Ag3 As1 Nd1 in P2_1/m, nonmagnetic calculation by DFT (r2SCAN) => heat of formation -0.55 eV per atom
Cd5Si2As6 in P212121 by r2SCAN+rVV10 => average volume per atom 24.2 Å^3/atom
MnFe3Ga in P21/m by r2SCAN+DMFT at 600 K with a fixed double counting, paramagnetic, with an assumed rate for phonons => ρ_DMFT(600 K) 142 μΩ-cm, thermopower S (DMFT, PM phase, 600 K) -4 μV/K
Ca1 Cd2 Mg1 Te4 in Pmn2_1 by hybrid DFT (HSE06) => heat of formation -0.94 eV per atom
Br3 Ca3 Sn1 in Pm-3m by DFT (r2SCAN) (remark: the magnetic order is undecided) => max. atomic moment 0.09 Bohr magnetons, magnetization 0.01 T, magnitude of the spin polarization at the Fermi level 14 %, energy change from FM to the most stable non-FM ordering 2 meV per magnetic atom
Bi2 Mn1 O6 Ti1 in R3 by a switching path (energies and Berry phases in r2SCAN+U) => theoretical polarization switching field 30.3 MV/cm
Au2 Ba1 Cu6 Te3 in P4mm, (110)-oriented surface by DFT (r2SCAN) => surface energy σ 0.46 J/m^2
Al3 As1 Se3 in R3m by DD-RSH-CAM with spin-orbit coupling => theoretical Eg^dir − Eg (DD-RSH-CAM) 0.19 eV